Computed values

Calculations on trinickel aluminide (space group Fm-3m, no. 225) with DFT-HSE06 (remark: without LO-TO splitting) yield a highest phonon wavenumber at q = 0 (without LO–TO splitting) of 322 cm^-1.
With AM05, we obtain for AlTiTa (space group P4/nmm, no. 129) (same cell size and shape as MgTiTa) a density of electronic states g(E) within roughly 0.2 eV on either side of the Fermi level of 1.158 states/eV per atom.
With PET-MAD-S 1.6 (machine-learned potential), we obtain for CaCu2Si (space group P6_3/mmc, no. 194) a polycrystalline shear modulus in the Voigt-Reuss-Hill approximation of 42.32 GPa, a Young's modulus E in the Hill approximation of 106.1 GPa, an elastic stiffness constant C11 of 189.3 GPa, an elastic stiffness constant C12 of 48.32 GPa, an elastic stiffness constant C13 of 23.51 GPa and an elastic stiffness constant C33 of 106.8 GPa.
Calculations on Cd2HgZnSe4 (space group Cm, no. 8) (biaxially strained by -0.8% in the (001) plane) with DFT-HSE06 yield a unit-cell parameter a of 14.06 Å, a lattice constant b of 4.230 Å, a c-axis length of 7.460 Å, a density of 6.121 g/cm^3, a mean nearest-neighbour distance of 2.561 Å and a smallest first-neighbour distance of mercury of 2.646 Å.